DFT results

ωB97M-V/SMD//B3LYP-D4 run on Si–N bond rupture upon H2SO4 attack on the silicon nitride model compound Si(NH2)2F-NHSiH3 in aqueous media, 1 M pre-complexed etchant, +3 explicit H2O, associative route (remark: this method missed its lab check) finished: Gibbs free energy of the fourth intermediate (adduct) relative to the separated reactants at 25 °C = -67.7 kJ/mol, ΔG(INT5, adduct) at 25 °C relative to separated reactants = -83.7 kJ/mol, Gibbs energy of the sixth transition state relative to the separated reactants (3 H transfers, 25 °C) = -56.3 kJ/mol, G(Int6, adduct) − G(separated reactants) at 25 °C = -119.4 kJ/mol, Gibbs energy of the seventh transition state relative to the separated reactants (Si-N breaks, 25 °C) = -82.8 kJ/mol, free energy of the product complex with respect to the isolated reactants at 25 °C = -102.6 kJ/mol
r2SCAN+rVV10 run on P42/nmc-phase Hf0.5Zr0.5O2 whose cation sites are 9.38% Cd and whose O sites are 4.69% vacant, the vacancies compensating the dopant, fully relaxed, single Zr15Hf14Cd3O61 SQS (remark: the tetragonal cell is distorted, and is tetragonal only on average) finished: mean Bader charge on Cd atoms = 1.35 e, mean Bader charge on Hf atoms = 2.73 e, mean Bader charge on Zr atoms = 2.69 e, mean Bader charge on O atoms = -1.35 e
HSE06 ΔSCF on r2SCAN+rVV10 geometries run on amorphous SiO2 with 4.1 OH groups/nm², C atom (bonded to 3 H and In; C-In 2.16 Å) of intact adsorbed InMe3, 0.69 nm⁻² coverage (remark: its lab check passed, but had no case like this; one small patch, and a learned potential made the glass; the surface is metastable, as it has a lower form) finished: C 1s core-electron binding energy (CEBE) from the adsorbate-free substrate's vacuum level on a scale anchored to one measured line = 288.68 eV
PBEsol run on diamond-cubic Ge in Fd-3m, No. 227, vanadium hopping between interstitial positions, path: the lowest for long-range travel, charge +2 finished: migration barrier = 0.78 eV
PBE0-D3(BJ)/SMD//B3LYP-D4 run on aqueous cleavage of the Ge-F bond of Ge(OH)3-F by H2O2 (keeping its O-O bond), 1 M etchant, 3 more waters treated explicitly, associative channel (remark: this method missed its lab check) finished: free energy of the pre-reaction complex with respect to the isolated reactants at 25 °C = 13.0 kJ/mol, first transition-state free energy referenced to the reactants at infinite separation (germanium–oxygen bond formation, 25 °C) = 32.1 kJ/mol, Gibbs free energy at 25 °C of adduct intermediate Int1 referenced to the infinitely separated reactants = 23.5 kJ/mol, Gibbs free energy of the second intermediate (adduct) relative to the separated reactants at 25 °C = 25.1 kJ/mol, ΔG‡(TS3) relative to separated reactants (Ge–F scission + 2 H transfers, 25 °C) = 50.3 kJ/mol, free energy of the product complex with respect to the isolated reactants at 25 °C = 31.9 kJ/mol
PBE0-D3(BJ)/SMD//B3LYP-D4 run on H3PO4-assisted hydrolysis of the Si–N bond of Si(NH2)2-NH in the Si(NH2)2NH(SiH2NH)2 ring (a silicon nitride cluster model) in aqueous solution, 1 M etchant, 3 more waters treated explicitly, associative channel (remark: this method missed its lab check; another path, with a much lower barrier, may be taken instead; ωB97M-V's Si-N barriers are far below those from measured etch rates) finished: overall free-energy barrier ΔG‡ (25 °C, largest climb from the reactants or any earlier minimum) = 44.9 kJ/mol, lg(k/s⁻¹) per bond from Eyring theory at 25 °C and c(etchant) = 1 mol/L = 4.9
r²SCAN run on Zn2SnO4 in P4122, No. 91, La at the Zn position (LaZn), 4c site, 4-fold coordinated by oxygen, average site–O distance 1.99 Å finished: Q_Bader(La), q = +1 = 2.16 e
a mean-field microkinetic model on RPBE//rev-vdW-DF2 (worse than guessing on published processes) run on thermal AB-cycle ALD of NiSi (A = Ni(CH2CHCH2)2, B = SiH3N(CH3)2) on Ni/Si-terminated NiSi(111), doses: 10 Pa for 2 s then 100 Pa for 10 s, with 5 s purges (remark: this model missed its lab check; growth from the precursor alone may be false; the model has no sink for the precursor's carbon, so any that stays limits growth; no growth of NiSi, with solid C favoured; that may be false, as this functional puts deposition too far uphill; not yet steady) finished: net Ni loading per cycle at T = 200 °C = 0.00 atoms/nm², net Si loading per cycle at T = 200 °C = 0.0075 atoms/nm², net Ni loading per cycle at T = 300 °C = 0.017 atoms/nm², net Si loading per cycle at T = 300 °C = 0.018 atoms/nm²
harmonic transition-state theory on r2SCAN+rVV10//rev-vdW-DF2 run on reaction Ru(tmm)(CO)3* + O* → Ru(tmm)(CO)2* + CO2* on Ru(0001) precovered with 10.1 O per nm², 1.59 nm² cell, tmm: trimethylenemethane (remark: the same calculation in rev-vdW-DF2 missed its lab check on clean surfaces' barriers; the barrier may be far too high, as the path may not begin at the reactant's lowest pose; the barrier may be too low, as DFT didn't follow the whole path; DFT didn't follow the whole path; may be too fast, as any rise to the separated fragments isn't counted) finished: 200 °C forward rate constant per site at unit coverages, log10(k/s⁻¹) = -7.0, 300 °C forward rate constant per site at unit coverages, log10(k/s⁻¹) = -3.5, 400 °C forward rate constant per site at unit coverages, log10(k/s⁻¹) = -1.0
HSE06 (partly with r2SCAN force constants) + T-matrix and Boltzmann transport run on bixbyite In2O3 in Ia-3, Sr on In's site, S6-symmetric In site, charge -1, no free-carrier scattering, 1e20 defects/cm³ (remark: the same calculation in r2SCAN missed its lab check on dopants that give free carriers) finished: average phonon-defect scattering rate at 0.5 THz due to the mass difference only = 0.00082 ns⁻¹, average phonon-defect scattering rate at 1 THz due to the mass difference only = 0.013 ns⁻¹, average phonon-defect scattering rate at 1.5 THz due to the mass difference only = 0.069 ns⁻¹, average phonon-defect scattering rate at 2 THz due to the mass difference only = 0.25 ns⁻¹, average phonon-defect scattering rate at 3 THz due to the mass difference only = 3.3 ns⁻¹, average phonon-defect scattering rate at 4 THz due to the mass difference only = 7.0 ns⁻¹
ωB97X-D3(BJ) run on gaseous MoO(OH)2Cl2 finished: dipole moment = 1.88 D
HSE06 run on tetragonal ZrO2, C at the Zr position (CZr) finished: most positive stable charge = 4 e, minimum stable charge q_min = -4 e
ωB97M-V/C-PCM//B3LYP-D4 run on NH3 attack on a Si(OSiH3)2(OH)-OSiH3 cluster representing SiO2 with Si–O bond rupture in aqueous medium, 1 M etchant, 3 more waters treated explicitly, associative channel (remark: this method missed its lab check; the change with temperature is unreliable) finished: lg(k/s⁻¹) per bond from Eyring theory at 80 °C and c(etchant) = 1 mol/L = -6.2
r²SCAN run on amorphous In-Zn mixed oxide with a molar In-to-Zn ratio of 1:1, In atom (bonded to 5 O at 2.00 to 2.30 Å), sample 1, generated by quenching, no defect introduced (remark: such values missed their lab check, which had only other elements; a learned potential made the glass) finished: ¹¹⁵In quadrupole coupling C_Q (eQV_zz/h) = -293 MHz, quadrupolar asymmetry parameter η_Q = 0.29
r2SCAN+rVV10 on rescaled r2SCAN geometries run on Al3Sc in Pm-3m, No. 221, interstitial H atom (H_i), minimum-energy configuration, H uptake from H2 gas (remark: not checked against measurements) finished: solution energy without ZPE correction = 0.68 eV, energy of solution corrected for zero-point vibrations using r2SCAN frequencies = 0.72 eV
r2SCAN+rVV10 run on tungsten cluster (n = 5) on a bare monoclinic-phase HfO2(-111) substrate (remark: this method missed its lab check; reactions weren't searched for, so a lower one may exist) finished: ΔE (surface-bond-breaking vs lowest-energy intact configuration) = -0.05 eV
r2SCAN-D4//ωB97X-D3(BJ) run on gaseous Fe(C2Me2)(CO)3, name: (2-butyne)tricarbonyliron (remark: not checked against measurements; a ground state's spin is unsure) finished: ionization energy (adiabatic) = 8.01 eV
r2SCAN ΔSCF run on diamond cubic Si, substitutional O impurity (OSi), charge 0, atom: Si with 4 Si at 2.34 to 2.35 Å, 3.2 Å from the defect (remark: such values missed their lab check; one k-point can split like atoms by about 0.3 eV; the frozen core may make Si's shifts 10 to 20% too large) finished: Si 2p binding energy shift with respect to the pristine bulk = -0.13 eV, initial-state contribution to the Si 2p core-level shift relative to the perfect crystal = -0.15 eV, final-state contribution to the Si 2p core-level shift relative to the perfect crystal = 0.02 eV
r2SCAN+rVV10 run on KTaO3 perovskite, (001) film at +3% biaxial strain, space group Amm2 (remark: not checked against measurements) finished: strain energy E_strain relative to the zero-stress cell = 112.3 meV per formula unit, mean in-plane stress σ_∥ (tension positive) = 7.5 GPa
HSE06 run on an O vacancy near the interface of amorphous SiO2 on amorphous InGaZnO4 (model 2), 0.5 Å into the amorphous InGaZnO4 from interface 2, total charge +2, reaction: H in the O vacancy + H on a nearby anion → the vacancy + H2 (remark: one path at one site in one model; an end point may not be fully relaxed; the path dips below its end; not checked against measurements) finished: reaction energy (negative = exothermic) = 0.04 eV
HSE06 run on W on Mo's site beside O on S's site in free-standing monolayer 2H-MoS2 finished: ground-state charge for electron chemical potential at midgap = 0.00 e, sole stable charge state = 0.00 e
r2SCAN+rVV10 run on amorphous Al2O3 with 7.2 OH per nm², bis(ethylcyclopentadienyl)ruthenium adsorbed on a full inhibitor layer of ethanol (bound by EtOH + OH* → C2H5O* + H2O; 5.4 per nm²), less one molecule per cell,, 1.11 nm² cell (remark: not checked against measurements; one patch of a glass that a learned potential made; the slab has a lower form) finished: non-dissociative adsorption energy (negative if bound) = -0.86 eV
RPBE//r2SCAN+rVV10 run on Cl/c-TaN(100) (cubic phase) with 1.3 Cl atoms nm⁻² adsorbed on the originally clean surface, reaction Cl(g) → Cl(surface), simulation cell with a 0.77 nm² cross-section parallel to the surface (remark: not checked against measurements; the starting surface has a lower form) finished: mean energy change of the reaction on going from zero to this coverage = -3.81 eV
TASK run on D8m W5Si3 (remark: not checked against measurements) finished: product of bulk resistivity and electron mean free path for current along a, with constant mean free path = 15.2 ×10⁻¹⁶ Ω m², product of bulk resistivity and electron mean free path for current along c, with constant mean free path = 17.9 ×10⁻¹⁶ Ω m², (ρ₀λ)_avg, average over transport directions, constant mean free path = 16.0 ×10⁻¹⁶ Ω m²